Computed values

At the r²SCAN level, a (0001) slab of VSn$_2$ [P6$_4$22, #181] (4.9 Å slab) shows a magnetic moment per atom of 1.16 μB/atom.
At the GGA-PBEsol level, a (10-10) slab of IrRh$_2$CoAl$_4$ [R-3m, #166] (4.8 Å slab) (remark: doubtful: this method may have relaxed the cell to another structure than the given one) shows a magnetic moment per atom of 0.06 μB/atom.
According to HSE, a (10-11) slab of AlB2-type CrB$_2$ [P6/mmm, #191] (5.8 Å slab) has a magnetic moment per atom of 0.45 μB/atom.
At the GGA-PBEsol level, RbCoBiCl$_6$ [P312, #149] shows a magnetic moment per atom of 0.33 μB/atom.
According to r²SCAN, Ba$_3$FeTa$_2$O$_9$ [P-3m1, #164] has a magnetic moment per atom of 0.27 μB/atom.
At the GGA-PBEsol level, a thin (11-20)-oriented layer of TaWC$_2$ (around 7 angstroms thick, outermost tantalum swapped out for titanium) shows a magnetic moment per atom of 0.02 μB/atom.
At the r²SCAN level, MnNi$_2$Al$_3$ [P4/mmm, #123] shows a magnetic moment per atom of 0.41 μB/atom.
At the GGA-PBEsol level, CoPt$_3$Cu$_4$ [C2, #5] (remark: doubtful: it relaxed to a cell whose proportions differ from the given one's by over 8%) shows a magnetic moment per atom of 0.28 μB/atom.
At the BEEF-vdW level, MnFe$_3$ [I4/mmm, #139] (remark: doubtful) shows a magnetic moment per atom of 0.12 μB/atom.
At the AM05 level, a (0 0 1) slab of Mn$_2$Ni$_4$Zn$_3$ [C2/m, #12] (22.1 Å slab) shows a magnetic moment per atom of 0.82 μB/atom.
At the r²SCAN level, a (1 0 0) slab of Mn$_2$CoAl$_2$B$_2$ [Cmmm, #65] (7.1 Å slab) shows a magnetic moment per atom of 0.85 μB/atom.
At the HSE level, a (1 0 0) slab of Co$_2$NiB [I-4, #82] (8.4 Å slab) shows a magnetic moment per atom of 1.01 μB/atom.
At the r²SCAN level, Ba$_2$EuReO$_6$ [Fm-3m, #225] (remark: not the ground state) shows a magnetic moment per atom of 0.80 μB/atom.
According to GGA-PBEsol, the (100) surface of MnAl3 [P42/mnm] (12.4 Å film) has a magnetic moment per atom of 0.22 μB/atom.
According to rVV10, a 2D slab of Ti$_2$MnTe$_6$ [C2/m, #12] (layer number N = 1) has a magnetic moment per atom of 0.29 μB/atom.
At the r²SCAN level, a (0 0 1) slab of perovskite InCrO$_3$ (7.7 Å slab) (remark: not the ground state) shows a magnetic moment per atom of 0.60 μB/atom.